r²SCAN run on SrPdSi [P213, #198], (421) face finished: surface energy = 1.1 J/m2
r²SCAN run on LiCd2GaS4 [I-42m] finished: density = 3.93 g/cm³, energy above competing phases = 6 meV/atom, cohesive energy = 3.28 eV/atom